Calculated properties

a bilayer of H-MoSeTe (Se-Mo-Te from the bottom) midway between AbA BaB and AbA CbC stacking (site order: bottom to top, uppercase = anion) was studied in optB86b-vdW (remark: not checked against measurements; sensitive to the choice of valence shells), where its E − E(AbA BaB) equals 30.91 meV per unit cell and its interlayer distance between facing atomic planes equals 3.446 Å.